| formula | case | functional | remark | result |
|---|---|---|---|---|
| gaseous GeMe2(NH2)⁻ | singlet, anion of: amidodimethylgermanium | ωB97X-D3(BJ) | - | zero point energy (ZPE) 2.616 eV |
| gas-phase reaction GaCl(NMe2)2 → Ga(NMe2)2 + Cl | - | CCSD(T)//PBE0-D3(BJ) | not checked against measurements | bond dissociation enthalpy at 298 K 442.1 kJ/mol |